Compound & Space group & Case & Theory & Remark & Result \\
\hline
tetragonal Pd₂PtLi & P4/mmm, #123 & - & MS-PBEl & - & volume 14 Å³/atom \\
tetragonal Ir₂MoTiY & I4̄m2, #119 & - & LAK & doubtful: it includes the strain energy of another functional's geometry & formation energy -0.7 eV/atom \\
Sn7C2Si5 & R3m & - & BEEF-vdW & - & computed band gap 0.0 eV \\
monoclinic Ga₂SeS & Cm, #8 & uniaxially strained by -3% along [100], zero transverse strain & vdW-DF2 & - & computed band gap 1.0 eV \\